With HSE06-D3(BJ)//r²SCAN+rVV10, we obtain for the etch step (*O)(*Si)(*SiF)SiF + F2(g) → (*O)(*SiF)SiF2 + *SiF (F2 breaking the Si-Si back bond; O inserted in one of its back bonds) on silicon (100) surface in the 2×1 reconstruction with one fluorine atom at each end of every dimer (in-plane cell area of 1.18 nm²) (remark: its k-points omit Γ, so the gap may be too wide) a calculated band gap of the thin slab before the reaction step, including surface states of 2.10 eV, an E_HOMO − E_vac of the slab before reaction of -7.22 eV, an E_LUMO (slab, before reaction, vs. vacuum) of -5.11 eV, a calculated thin-slab band gap including surface states after the reaction step and removal of any gaseous product of 2.07 eV, an E_HOMO of the reacted slab (E_vac = 0, any gas product removed) of -7.22 eV and a lowest unoccupied eigenvalue of the reacted slab, referenced to the vacuum level, with no gas-phase products present of -5.15 eV. With PBEsol on HSE06 geometries, we obtain for Be on Ga's site next to Zr on Ga's site in beta-Ga2O3 in C2/m (charge +1, spin 1/2, on the Ga site with 4 O at a mean 1.84 Å and the Ga site with 6 O at a mean 2.00 Å, about C1 symmetry, nucleus: O with 1 Be at 1.61 Å and 2 Ga at 1.83 to 1.95 Å, 2.67 Å from the atom with the most spin) an isotropic hyperfine interaction with the oxygen-17 nucleus of -3.10 MHz, an electron–nuclear dipolar coupling constant T for ¹⁷O (A∥ = A_iso + 2T) of -10.1 MHz, a ¹⁷O quadrupole coupling constant of 4.64 MHz and a net spin within the atom's Voronoi cell of 0.064 electrons. With PBEsol on HSE06 geometries, we obtain for Ru at an interstitial site in sapphire (Al2O3) (charge +1, spin 1/2, about Ci symmetry, nucleus: O with 4 Al at 1.85 to 1.99 Å, 4.69 Å from the atom with the most spin, mean of 2 alike) an isotropic hyperfine interaction with the oxygen-17 nucleus of -6.80 MHz, an electron–nuclear dipolar coupling constant T for ¹⁷O (A∥ = A_iso + 2T) of -0.71 MHz, a ¹⁷O quadrupole coupling constant of 2.14 MHz and a net spin within the atom's Voronoi cell of 0.005 electrons. With DFT-r2SCAN, we obtain for a Si dangling bond (backed by two C and one O) near the interface of SiO2 on 3C-SiC(001) (0.8 Å into the 3C-SiC from interface 1, total charge 0, reaction: Si• + H2 → Si-H + H) (remark: one path at one site in one model; the reactants have a lower arrangement; the products have a lower arrangement; the same calculation in HSE06 missed its lab check) a reaction energy, ΔE of 0.67 eV. Calculations on Sr on Zr's site next to a vacancy of O in monoclinic ZrO2 in P21/c (charge +1, spin 1/2, on the O site with 3 Zr at a mean 2.09 Å, about C1 symmetry, nucleus: Zr with 7 O at 2.02 to 2.38 Å, 2.34 Å from the atom with the most spin) with DD-PBE0 on HSE06 geometries (remark: this charge is never the stable one) yield an e²qQ/h (⁹¹Zr) of -35.7 MHz and a net spin within the atom's Voronoi cell of -0.010 electrons. With r²SCAN+rVV10//rev-vdW-DF2, we obtain for a Co(CO)4 adsorbate on Si-terminated CoSi2(111) bearing 8.1 Cl atoms nm⁻² (A = 1.12 nm²) (remark: the same calculation in rev-vdW-DF2 missed its lab check on clean surfaces; the surface itself rearranges; it binds differently on the clean surface) a change in E_ads with respect to the pristine surface (positive = less strongly bound) of 1.68 eV. With LAK on r²SCAN geometries, we obtain for a Ga atom (bonded to 4 O; 2.76 Å from the defect) at interstitial H (charge -1; as a hydroxyl; nearest metals Ga at 2.4 Å, In at 2.6 Å, Ga at 2.8 Å, In at 3.0 Å and In at 3.1 Å) in a-InGaO (In:Ga = 2:1) (remark: such values missed their lab check; a learned potential made the glass; metals trap two of the electrons, and in HSE06 such forms are almost never as stable as charge +1) a gallium-71 quadrupolar coupling C_Q of -16.4 MHz. Calculations on a vacancy of Zn next to interstitial H in wurtzite ZnO in P63mc (net spin 1 μB at charge 0 and 0 μB at charge -1) with HISS yield a total mass-weighted distortion ΔQ (0/-1) of 2.95 amu^½ Å and a max. atomic displacement, 0/-1 of 0.19 angstrom. With r²SCAN+rVV10, we obtain for the band of the symmetric Ru-C stretch of CH3 bonded to three Ru (one mode per cell) at the reacting site after the step SiMe3* → SiMe2* + Me* (earlier: SiMe3(NMe2) dissociates at its bond to NMe2) on bare Ru(0001) (1.0 nm² cell) (remark: such values missed their lab check in r2SCAN+rVV10; the product may have lower forms) a harmonic vibrational frequency of 400 cm⁻¹. Calculations on Li on Mg's site in MgO in Fm-3m (charge +1, spin 1, about Cs symmetry, nucleus: Mg with 6 O at 2.01 to 2.23 Å, 2.23 Å from the atom with the most spin, mean of 2 alike) with DD-PBE0 on HSE06 geometries (remark: HSE06, which gave the structure, may spread the hole too far; the isotropic part lacks core polarization) yield a ²⁵Mg isotropic hyperfine coupling constant of 3.14 MHz and an anisotropic ²⁵Mg hyperfine coupling constant b (A∥ = a + 2b) of -0.37 MHz. With HISS, we obtain for an O vacancy near the interface of SiO2 on Si0.75Ge0.25(110) strained to Si (3.4 Å into the amorphous SiO2 from interface 2, at a site bonded to 2 Si, Fermi level at the VBM of Si0.75Ge0.25, against O2 molecules) (remark: one site in one model; its rebonding leaves an atom further out short of a bond; not checked against measurements) a formation energy (q = +2) of 6.07 eV. With r²SCAN ΔSCF on r²SCAN+rVV10 geometries, we obtain for an N atom (in C7H13N2Ti; bonded to 2 H and Ti; accepting an H bond from N, donating an H bond to N) of the adsorbed product of the step N-Ti(C5H5)(NMe2)2* + NH3 → N-Ti(C5H5)(NH2)(NMe2)* + HNMe2 (earlier: TiCp(NMe2)3 binds at N-H and loses NMe2 as HNMe2) on TiN(111), with a full layer of NH in the places of the next N (coverage 1.08 per nm²) (remark: not checked against measurements; an idealized termination; the product may have lower forms; the hole is probably overscreened in this small cell) a N 1s BE shift from N with 3 bonded H neighbors in NH3 vapor (WF of the adsorbate-free surface added) of -4.90 eV and a final-state (FS) term of the N 1s CLS (ref. N bound to 3 H in NH3 gas, adsorbate-free surface WF added) of -4.02 eV. With DFT-r2SCAN, we obtain for cubic ZnS (F-43m) with Al on 1.56% of the Zn sites (4.0×10²⁰ cm⁻³) (periodic array of neutral dopants, at the undoped r2SCAN lattice, site symmetry -43m) (remark: not checked against measurements) a mean Al nearest-neighbour bond length of 2.277 angstrom, an off-centre displacement of aluminum of 0.00 angstrom and an average nearest-neighbor distance of the replaced atom in the undoped crystal of 2.334 angstrom. Calculations on Mo substituting for In in c-In2O3 (charge +1, spin 1, on the In site with 6 O at a mean 2.19 Å, about C2 symmetry, nucleus: In with 6 O at 2.12 to 2.30 Å, 3.39 Å from the atom with the most spin, mean of 2 alike) with PBEsol on HSE06 geometries yield a CQ(¹¹⁵In) of -85.2 MHz and a net spin within the atom's Voronoi cell of 0.007 electrons. With r²SCAN with HSE06 band edges, we obtain for Ru substituting for Al in cubic ordered Ga0.875Al0.125As in F-43m (ordered alloy) a highest thermodynamically stable charge state of 1 e and a lower limit of the stable charge states of -1 e. With r²SCAN on r²SCAN+rVV10 geometries, we obtain for a C atom (in CH3; bonded to 3 H, and to Ga of the surface) of reacted AlMe2Cl (split into CH3AlCl (on Ga and N) and CH3 (on Ga)) on bare (10-10) face of GaN (surface concentration Γ = 1.01 nm⁻²) (remark: other products may be lower) a Bader atomic charge q(C) in the electronic ground state of -0.42 e, a C Bader charge (core-hole state, incl. hole charge) of -1.24 e and a Bader electrons gained by the adsorbate upon core-hole creation (overestimates the charge transfer) of 0.38. With r²SCAN + harmonic transition-state theory, we obtain for S diffusing interstitially in cubic RhAl intermetallic in Pm-3m (remark: not checked against measurements; the small cell strains the interstitial, raising its energy; the small cell strains the saddle, raising its energy; most of the impurity would be trapped at vacancies, so a measured diffusivity would be lower) a base-10 logarithm of the diffusivity D (m²/s) at 100 °C of -15.0, a base-10 logarithm of the diffusivity D (m²/s) at 400 °C of -11.4, a base-10 logarithm of the diffusivity D (m²/s) at 800 °C of -9.7, a diffusion activation energy Q (from the slope of the Arrhenius plot at 400 °C) of 0.60 eV and a log10 of the diffusion pre-exponential factor D0 (m²/s) at 400 °C of -6.9. Calculations on one impact of a neutral 50 eV Ar atom on β-Si3N4 (0001) with surface densities of 6.0 F and 6.0 NH per square nanometre (normally incident, aimed 0.15 Å from H at height 0.7 Å and 0.52 Å from N at depth 0.2 Å, substrate temperature 0 K, depths relative to the highest substrate atom, negative above it) with r²SCAN molecular dynamics (remark: one trajectory, not a mean) yield an instantaneous separation r between the projectile and its nearest neighbour at 0.8 fs of 2.96 angstrom, an instantaneous separation r between the projectile and its nearest neighbour at 5 fs of 2.31 angstrom, an instantaneous separation r between the projectile and its nearest neighbour at 9.2 fs of 1.68 angstrom, an instantaneous separation r between the projectile and its nearest neighbour at 13.5 fs of 1.26 angstrom, an instantaneous separation r between the projectile and its nearest neighbour at 16.7 fs of 1.45 angstrom and an instantaneous separation r between the projectile and its nearest neighbour at 18.3 fs of 1.65 angstrom. Calculations on a Zn atom (bonded to 4 O; 3.15 Å from the defect) at interstitial H (charge +1; as a hydroxyl; nearest metals Zn at 2.4 Å, Zn at 2.4 Å, Zn at 2.5 Å, In at 2.8 Å and Ga at 2.8 Å) in In-Ga-Zn oxide (amorphous, 1:3:6 metal atomic ratio) with DFT-r2SCAN (remark: such values missed their lab check; a learned potential made the glass; includes a lasting rearrangement of the glass) yield a C_Q (e²qQ/h) of ⁶⁷Zn of 8.6 MHz and an EFG asymmetry parameter η of 0.50. With r²SCAN+rVV10, we obtain for the etch step (*O)SiF3 + HCl(g) → *OH + SiClF3(g) (HCl breaking the last Si-O back bond; once the site has reacted with 2 HF; the site also has a dative bond to *NH2) on amorphous Si2N2O terminated with 1.7 NH2, 3.4 OH and 3.4 NH groups per nm² (reacting Si with initial Si–F 1.64, 1.64, 1.67 Å, Si–N 1.75 Å and Si–O 1.77 Å, 1.77 Å bond cleaved, 1.18 nm² supercell) (remark: one patch of a glass that a learned potential made; one site of one small amorphous model; the reference surface relaxed to a lower form; the surface is metastable, as it has a lower form) a Si-Cl distance at the transition state (a bond that the reaction forms) of 2.64 Å, a O-H distance at the transition state (a bond that the reaction forms) of 1.37 Å, a scissile Cl–H bond length in the transition structure of 1.51 angstrom, a scissile Si–O bond length in the transition structure of 1.95 angstrom, a scissile Si–N bond length in the transition structure of 1.73 angstrom and a lower limit on the imaginary-mode frequency νi at the saddle point of 798 cm⁻¹. Calculations on a Zn atom (bonded to 5 O; to 6 O without the defect; 2.64 Å from the defect) at an O vacancy holding one H (charge +1; as H on metal; the missing O was bonded to 2 Ga and 1 Zn; nearest metals Ga at 1.6 Å, Zn at 2.6 Å, Ga at 2.7 Å, Ga at 2.9 Å and Ga at 3.1 Å) in In-Ga-Zn oxide (amorphous, 1:2:1 metal atomic ratio) with DFT-r2SCAN (remark: not checked against measurements; a learned potential made the glass; without the cell's charged background, about 0.2 eV higher per unit of positive charge; with the core hole its sign may differ) yield an initial-state Zn 1s core-level binding energy shift relative to the Zn average in the defect-free film of 0.10 eV and an initial-state zinc 1s core-electron binding energy minus that of the same atom without the defect of 0.09 eV. With DFT-r2SCAN, we obtain for a free-standing 0.42 nm thick (10-11) film of Re in P63/mmc (4 atomic layers, both faces Re-terminated and cut 0.35 Å above the next layer) (remark: this method missed its lab check on elements' work functions) a work function of 4.83 eV. With r²SCAN on PBEsol geometries, we obtain for amorphous Mo36Si24C40 (melt-quenched) (remark: some light atoms bonded to each other; a learned potential made the glass) an approximate fraction of the projected DOS at the Fermi energy on Mo atoms of 85 %, an approximate fraction of the projected DOS at the Fermi energy on Si atoms of 5 % and an approximate fraction of the projected DOS at the Fermi energy on C atoms of 10 %. With ωB97M-V/C-PCM//B3LYP-D4, we obtain for wet-chemical Ge-Si bond oxidation in SiGe (Ge(SiH3)3-SiH3 cluster) by aqueous H2O2 containing NH3 (3 extra explicit H2O, preassociated etchant at 1 mol/L, multistep oxidation) (remark: this method missed its lab check; ωB97M-V's barriers for Ge and SiGe are far above those from measured etch rates) a Gibbs free energy of activation ΔG‡ at 25 °C for the greatest climb from the reactants or any previously reached minimum of 70.2 kJ mol⁻¹ and a log10 of the per-bond transition state theory rate in s⁻¹ at 25 °C with 1 M preformed etchant complex of 0.5.